| compound | space group | theory | main peak of electron energy loss by TDDFT [eV] |
|---|---|---|---|
| orthorhombic VMoAs2 | Pmc2_1 | time-dependent r²SCAN | 21.7 |
| orthorhombic CoC4N2H4Cl2 | Cmmm | time-dependent r²SCAN | 23.6 |
| rhombohedral Ag3Mo3O9(AsO4) | R-3m | time-dependent r²SCAN | 22.2 |
| magnesiochromite (magnesium chromite) | - | time-dependent r²SCAN | 25.5 |
| cubic GaCr4Se8 | F-43m | time-dependent r²SCAN | 19.6 |
| Heusler Ru2MnGa | Fm-3m | time-dependent LDA | 25.6 |
| In3Al5O12 | Ia-3d | time-dependent r²SCAN | 24.3 |
| Bi3FeO7 | P21 | time-dependent r²SCAN | 21.0 |